Formula & System & Functional & Remark & Result \\
\hline
TiH(NH)F* dissociation into TiHF* and NH* on the N/Ti-terminated TiN(100) surface & - & harmonic transition-state theory on r2SCAN+rVV10//rev-vdW-DF2 & the same calculation in rev-vdW-DF2 missed its lab check on barriers; the saddle has no imaginary mode on a rigid slab & log10(k$_{f}$/s⁻¹) at 200 °C -15.7; log10(k$_{f}$/s⁻¹) at 300 °C -10.6; log10(k$_{f}$/s⁻¹) at 400 °C -7.1; base-10 logarithm of the per-site reverse rate constant in s⁻¹ at 300 °C and unit coverages 7.5 \\
reaction of the H$_{2}$PO$_{4}$⁻ anion with SiF$_{3}$–OSi(OH)$_{3}$ (model compound for SiO$_{2}$) that cleaves the Si–O linkage in water & with 3 extra explicit water molecules and 1 M etchant, via an associative route & r2SCAN-D4/SMD//B3LYP-D4 & this method missed its lab check; the change with temperature is unreliable & per-bond log10 TST rate (rate in s⁻¹) for 1 M etchant at T = 80 °C 7.4; per-bond log10 TST rate (rate in s⁻¹) for 1 M etchant at T = 160 °C 8.3 \\